DFT results

When SiH2Cl2 adsorbate on a substrate-free MoSe2 monolayer (undissociated, 0.66 molecules/nm²) is calculated with r2SCAN+rVV10, the shortest non-bonded adsorbate Si to surface Se distance is 3.73 angstrom, the maximum change in Si–Cl bond length upon adsorption is 0.003 angstrom and the maximum change in Si–H bond length upon adsorption is 0.001 angstrom.